1. aqueous Ge-Si scission with HF₂⁻ as the etching species (GeH₂(SiH₃)-SiH₃ cluster for SiGe), explicit solvation by 4 extra waters, 1 molar etchant, direct channel, not via an adduct: ωB97M-V/SMD//B3LYP-D4 (remark: this method missed its lab check; ωB97M-V's barriers for Ge and SiGe are far above those from measured etch rates) Gibbs energy barrier at 25 °C (largest rise from the reactants or any minimum reached first) 155.4 kJ/mol, log10 of the Eyring rate per bond in s⁻¹ (25 °C, 1 mol/L of etchant) -14.4, log10 of the second-order Eyring rate constant per bond in L mol⁻¹ s⁻¹ (25 °C, dilute limit) -14.4